DFT results

1. AlIn5P6 in P-31m: DFT (LDA) (remark: doubtful: the cell and its end members may not have kept one structure) AlP–InP mixing energy (P63/mmc endmembers as reference) 28.31 meV/atom